Computed values

crystal  system  method  remark  mean effective coordination number of Sr  mean bond length of Sr [Å]  mean Bader charge of Sr [e]  shortest distance from Sr to O vacancy [Å]  mean change in the bond vectors far from the dopants [Å]
free-standing (010) slab of polar orthorhombic (Pca21) ZrO2 with 6 cation layers  polar axis c, 2×1 cell, bare, doped with 1 Sr for Zr and 1 O vacancy per 54 Å² cell, dopants in the second cation layer  r2SCAN+rVV10  not checked against measurements  7.2  2.487  1.60  2.19  0.14